DFT results

* Sc3Pd2 (1 0 0) [P4/mbm, no. 127], 10.9 Å thin film: LDA density of states within about 0.2 eV of the Fermi level 1.180 states/eV per atom
* Ti4C3Bi (11-20) [R-3m, no. 166], 4.7 Å thin film: r2SCAN+SOC density of states within about 0.2 eV of the Fermi level 0.535 states/eV per atom